DFT results

SiH2(NEt2)2 adsorbed on bare InP(110), coverage 0.51 per nm², intact; r2SCAN+rVV10; d_min(N_ads-In_surf): 2.41 Å; largest change in Si-N bond length on adsorption: 0.088 Å; largest change in C-N bond length on adsorption: 0.033 Å; largest change in Si-H bond length on adsorption: -0.017 Å